Simulation summary

## SnZn₅ (R32)
PBE results
computed band gap: 0.0 eV

## SnIn (Pm-3m)
PBEsol results
average DOS within approximately ±0.2 eV of the Fermi level: 0.511 states/eV per atom
mean magnitude of the group velocity on the Fermi surface: 13.35 10⁵ m/s
total energy with respect to the C2/m structure: 17.64 meV atom⁻¹